Calculated properties

At the PBEsol level, ZnVO3 (P-1) shows a lowest optical phonon at the zone centre (negative if imaginary) of 84.45 cm⁻¹.
According to PET-OMAD-S (machine-learned potential), Ta8Ag (I4/mmm) has a lowest optical phonon at the zone centre (negative if imaginary) of 63.77 cm⁻¹.